Simulation summary

r²SCAN run on MnFe₃SiTe₂Cl₂ in #156, elements: metals finished: formation energy of the most stable exchange antisite pair = 1.19 eV
r2SCAN+rVV10 run on KBa₇Bi₂SbTe₃ in #1, neutral vacancy on the Te sublattice finished: net moment change per monovacancy (ΔM_vac) = 0.00 Bohr magnetons
r2SCAN+U run on Ni₃CoO₄ in #221 finished: elastic shear modulus = 100 GPa, modulus of elasticity in tension = 260 GPa
r²SCAN run on BiPO₄ in #141 finished: elastic shear modulus = 34 GPa, modulus of elasticity in tension = 93 GPa
r²SCAN run on CaLaRuSn in #62 finished: mean atomic volume = 26.5 Å^3/atom
r²SCAN run on Mg₄ZnO₅ in #2 finished: magnetic moment per atom = 0.00 μB per atom
r²SCAN run on Pt₃Sc₄GeO₁₄ in #166, neutral vacancy on the O sublattice, O-rich growth conditions finished: E_f = 2.51 eV
r²SCAN run on Ga₁₅Si₂N₁₅ in #160 finished: formation energy per atom = -0.53 eV atom⁻¹
r²SCAN run on AgAsO₃ in #227 finished: bulk modulus B_0 = 176 GPa
HSE run on LiSbS₂ in #148 finished: theoretical minimum direct band gap = 2.32 eV, theoretical SOC-corrected band gap = 1.87 eV, ρ_calc = 3.61 g/cc, E_hull (compound itself excluded from the hull) = 17 meV/atom
r²SCAN run on FeZn in #129 finished: formation energy per atom = 0.03 eV atom⁻¹
r2SCAN+rVV10 run on KGaSe₂ in #119 finished: ρ_calc = 4.30 g/cc, E_hull (compound itself excluded from the hull) = 64 meV/atom, cohesion energy = 3.41 eV atom⁻¹
r2SCAN+rVV10 run on CsIr₂S₄ in #6 finished: magnetic moment per atom = 0.00 μB per atom
r²SCAN run on Ni₂PtGa in #119 finished: mean atomic volume = 12.5 Å^3/atom
r²SCAN run on Ti₂InN MAX phase finished: ρ_calc = 6.52 g/cc, E_hull (compound itself excluded from the hull) = -52 meV/atom, cohesion energy = 5.35 eV atom⁻¹, total DOS at the Fermi energy = 0.56 per eV per atom [experimental value: density 6.54 g/cm³ (theoretical density from lattice parameters)]
r2SCAN+rVV10 run on Ba₂InO₃Cl in #129 finished: bulk modulus B_0 = 79 GPa
r²SCAN run on TlY₂BiO₇ in #5 finished: formation energy per atom = -2.24 eV atom⁻¹
r²SCAN run on Zr₇Ni₄As₈(102̄) slab in #6, spin polarisation off finished: surface formation energy = 1.18 J/m²
r²SCAN run on Co₃NiSi₄ in #6 finished: theoretical bandgap energy = 0.00 eV
GGA-PBEsol run on Zr₂VAl₃(011̄2) slab in #166 finished: surface formation energy = 2.09 J/m²
r²SCAN run on HfZn₂Al(100) slab in #123 finished: surface formation energy = 1.96 J/m²
GGA-PBEsol run on Ti3C in R-3m, (01-15) surface finished: vacuum work function = 3.72 eV
r²SCAN run on Ir₃O₇ in #14 finished: mean atomic volume = 10.8 Å^3/atom
r²SCAN run on La3Ge5 in P-62c finished: lowest intraband plasma frequency over all polarization directions = 1.23 eV, plasma frequency maximized over polarization directions = 2.92 eV, ω_p (E ∥ a) = 2.92 eV, b-axis plasma energy ħω_p = 2.92 eV, c-axis plasma frequency = 1.23 eV, v_F (rms) = 4.95 10⁵ m/s
r²SCAN run on Zr₆Au₃C₄ in #166 finished: elastic shear modulus = 93 GPa, modulus of elasticity in tension = 235 GPa
HSE run on Ca₃BeV₁₂O₃₂ in #1 (remark: the magnetic order is undecided) finished: magnetic moment per atom = 0.08 μB per atom
r2SCAN+rVV10 run on Cs₂NaGaAs₂(010) slab in #72 finished: IE (semilocal DFT) = 1.72 eV, electron affinity (semilocal DFT) = 0.16 eV
r2SCAN+rVV10 run on Ca4PBr5 in P21/m finished: formation energy per atom = -2.09 eV atom⁻¹
HSE run on Mn₂As₂O₇ in #5 finished: theoretical minimum direct band gap = 3.28 eV
r2SCAN+rVV10 run on Ba₅P₃ in #62 (remark: the magnetic order is undecided) finished: magnetic moment per atom = 0.12 μB per atom
r²SCAN run on Li₂Mg₃W₅N₁₀ in #63 finished: bulk modulus B_0 = 247 GPa
r2SCAN+rVV10 run on Sc₂W₅O₂ in #139 finished: elastic shear modulus = 147 GPa, modulus of elasticity in tension = 372 GPa